DFT results

HSE06 run on monoclinic ZrO₂ [P2₁/c], (Ga_Zr–Nb_Zr) defect complex, charge -1, spin 1/2, about C1 symmetry, nucleus: Zr with 7 O at 2.06 to 2.27 Å, 3.43 Å from the atom with the most spin (remark: hardly checked against measurements for such a metal; the isotropic part lacks core polarization) finished: b(⁹¹Zr) (axial hf coupling, A∥ = a + 2b) = 0.59 MHz